HSE06//r2SCAN+rVV10 gives the removal of one surface atom as SiH2(g) on Si(111), each top Si atom capped by one H, after adsorption of 1.7 HCl nm⁻² (1.15 nm² surface cell) (remark: not checked against measurements; a rebuilt layer, which a real surface needn't reach; an upper bound) a removal energy (at the easiest site found, with any ligands taken from the surface) of 4.30 eV.